orthorhombic Ba2CaS4Sr in Cmmm
functional: PBEsol
lowest q = 0 optical phonon frequency ν_opt (minus sign if imaginary): 71.84 cm-1
average high-frequency dielectric constant: 5.034
directionally averaged long-wavelength refractive index: 2.244

trigonal C2SiZr in P3m1, at a pressure of 7.5 GPa
functional: SOGGA11
lowest q = 0 optical phonon frequency ν_opt (minus sign if imaginary): 169.8 cm-1

orthorhombic AsB5N3P in Imm2
functional: HSE06
lowest q = 0 optical phonon frequency ν_opt (minus sign if imaginary): 184.2 cm-1

CdZn4Se2Te3 in R3m, +2% uniaxial strain along [1-100]
functional: r2SCAN
lowest q = 0 optical phonon frequency ν_opt (minus sign if imaginary): 25.89 cm-1